[optB88-vdW] orthorhombic RbK3Br4F4 [Amm2, orthorhombic]: average electron effective mass = 1.17 m₀
[DFT-r2SCAN] rhombohedral K2AuF [R-3m, rhombohedral]: average electron effective mass = 0.49 m₀
[DFT-r2SCAN] monoclinic InGaAlP2As [Cm, monoclinic]: average electron effective mass = 0.14 m₀
[DFT-r2SCAN] monoclinic Na3Ir3Se5S [Cm, monoclinic] (remark: doubtful): average electron effective mass = 0.32 m₀
[SCAN+rVV10] Cs2CN2 [C2/m]: average electron effective mass = 0.87 m₀
[DFT-PBEsol] rhombohedral MgPb3SeTe3 [R3m, rhombohedral]: average electron effective mass = 0.38 m₀
[DFT-r2SCAN] YLiSe2 [P-3m1]: average electron effective mass = 0.57 m₀
[DFT-r2SCAN] tetragonal NaInGeO4 [I-4, tetragonal]: average electron effective mass = 0.41 m₀
[DFT-r2SCAN] LiTaPtCd [F-43m]: average electron effective mass = 1.87 m₀
[DFT-r2SCAN] cubic RbBaHgSb [F-43m, cubic]: average electron effective mass = 0.21 m₀
[DFT-PBEsol] RbCs4F5 [C2/m]: average electron effective mass = 0.41 m₀
[DFT-r2SCAN] tetragonal Rb2SeCl4Br2 [I4/mmm, tetragonal]: average electron effective mass = 0.51 m₀
[EV93] rhombohedral NiZrF6 [R-3, rhombohedral] (remark: doubtful): average electron effective mass = 1.83 m₀
[DFT-PBEsol] monoclinic BaSnS2 [Pm, monoclinic]: average electron effective mass = 0.31 m₀
[r2SCAN+D3(BJ)] monoclinic AlPS2Se2 [C2, monoclinic]: average electron effective mass = 0.67 m₀
[TASK] Mg4CdS5 [I-4m2]: average electron effective mass = 0.41 m₀